Q: What does HSE give for O incorporated on the N sublattice neighboring C incorporated on the N sublattice in hexagonal BN (at the measured lattice, charge +1, spin 1/2, about Cs symmetry, nucleus: B with 2 N at 1.43 Å and 1 C at 1.52 Å, 1.52 Å from the atom with the most spin) (remark: in a test radical the isotropic part was over 25% off the all-electron value)?
A: The ¹¹B Fermi contact term A_iso is -19.0 MHz and the b(¹¹B) (A∥ = a + 2b) is -1.70 MHz.